Calculated properties

r2SCAN+rVV10 run on Pca2₁ HfO2 with 12.5% Fe on cation sites, compensated by vacancies on 3.12% of O sites, cell and ions relaxed to zero stress, single Hf28Fe4O62 SQS cell (remark: not checked against measurements) finished: average high-frequency dielectric constant ε_∞ = 4.89
r2SCAN+rVV10 run on monoclinic (P21/c) Hf0.75Zr0.25O2 with La on 6.25% of the cation sites and compensating vacancies on 1.56% of the O sites, stress-free, one quasi-random Hf23Zr7La2O63 cell (remark: not checked against measurements) finished: average high-frequency dielectric constant ε_∞ = 4.65
r2SCAN run on tetragonal (P42/nmc) Hf0.5Zr0.5O2 with La on 6.25% of the cation sites, Ce on 3.12% of the cation sites and compensating vacancies on 1.56% of the O sites, stress-free, one quasi-random Zr15Hf14La2CeO63 cell (remark: not checked against measurements) finished: average high-frequency dielectric constant ε_∞ = 4.96
r2SCAN+rVV10 run on tetragonal (P42/nmc) Hf0.5Zr0.5O2 with Y on 6.25% of the cation sites and compensating vacancies on 1.56% of the O sites, clamped to the polar phase's (001) plane at -2% biaxial strain, in its own lowest orientation, one quasi-random Hf15Zr15Y2O63 cell (remark: not checked against measurements) finished: average high-frequency dielectric constant ε_∞ = 4.89
r2SCAN+rVV10 run on Pca2₁ HfO2 with 3.12% Ca on cation sites, compensated by vacancies on 1.56% of O sites, cell and ions relaxed to zero stress, single Hf31CaO63 SQS cell (remark: not checked against measurements) finished: average high-frequency dielectric constant ε_∞ = 4.67
r2SCAN+rVV10 run on monoclinic (P21/c) Hf0.5Zr0.5O2 with Y on 6.25% of the cation sites, Ge on 3.12% of the cation sites and compensating vacancies on 1.56% of the O sites, stress-free, one quasi-random Zr15Hf14Y2GeO63 cell (remark: not checked against measurements) finished: average high-frequency dielectric constant ε_∞ = 4.63
PBEsol run on Si-doped tetragonal ZrO2 (P42/nmc) with 6.25% of the cation sites substituted, -2% biaxial strain relative to the polar phase's (001) plane, lowest-energy orientation for this phase, one Zr30Si2O64 SQS cell (remark: not checked against measurements) finished: average high-frequency dielectric constant ε_∞ = 5.44
r2SCAN run on HfO2 with the monoclinic P21/c structure and 18.8% cationic substitution by Si, cell and ions relaxed to zero stress, single Hf26Si6O64 SQS cell (remark: not checked against measurements; the monoclinic phase is strongly distorted) finished: average high-frequency dielectric constant ε_∞ = 4.35
LDA run on Tb-doped, O-deficient tetragonal HfO2 (P42/nmc) with Tb on 12.5% of cation sites and compensating vacancies on 3.12% of O sites, cell and ions relaxed to zero stress, single Hf28Tb4O62 SQS cell (remark: not checked against measurements; the tetragonal cell is distorted, and is tetragonal only on average; the cell is held, and may deform if free) finished: average high-frequency dielectric constant ε_∞ = 5.08
LDA run on tetragonal (P42/nmc) HfO2 with Sr on 3.12% of the cation sites and compensating vacancies on 1.56% of the O sites, clamped to the polar phase's (001) plane at -2% biaxial strain, in its own lowest orientation, one quasi-random Hf31SrO63 cell (remark: not checked against measurements; the tetragonal cell is distorted, and is tetragonal only on average) finished: average high-frequency dielectric constant ε_∞ = 5.13
r2SCAN+rVV10 run on Pca2₁ HfO2 with 12.5% Dy on cation sites, compensated by vacancies on 3.12% of O sites, cell and ions relaxed to zero stress, single Hf28Dy4O62 SQS cell (remark: not checked against measurements) finished: average high-frequency dielectric constant ε_∞ = 4.61
LDA run on Pb-substituted m-phase HfO2 (P21/c) with a Pb cation fraction of 9.38% and a compensating O-vacancy fraction of 4.69%, cell and ions relaxed to zero stress, single Hf29Pb3O61 SQS cell (remark: not checked against measurements) finished: average high-frequency dielectric constant ε_∞ = 5.29
r2SCAN run on La-doped, O-deficient tetragonal ZrO2 (P42/nmc) with La on 6.25% of cation sites and compensating vacancies on 1.56% of O sites, -3% biaxial strain relative to the polar phase's (111) plane, lowest-energy orientation for this phase, one Zr30La2O63 SQS cell (remark: not checked against measurements; the tetragonal cell is distorted, and is tetragonal only on average) finished: average high-frequency dielectric constant ε_∞ = 4.83
r2SCAN+rVV10 run on ZrO2 with the monoclinic P21/c structure and 9.38% cationic substitution by Ti, cell and ions relaxed to zero stress, single Zr29Ti3O64 SQS cell (remark: not checked against measurements) finished: average high-frequency dielectric constant ε_∞ = 5.05
r2SCAN run on tetragonal (P42/nmc) Hf0.5Zr0.5O2 with uncompensated vacancies on 3.12% of the O sites, stress-free, one quasi-random Hf16Zr16O62 cell (remark: not checked against measurements) finished: average high-frequency dielectric constant ε_∞ = 5.33
r2SCAN run on tetragonal (P42/nmc) Hf0.5Zr0.5O2 with Ba on 3.12% of the cation sites and compensating vacancies on 1.56% of the O sites, clamped to the polar phase's (111) plane at +2% biaxial strain, in its own lowest orientation, one quasi-random Zr16Hf15BaO63 cell (remark: not checked against measurements; the tetragonal cell is distorted, and is tetragonal only on average) finished: average high-frequency dielectric constant ε_∞ = 4.84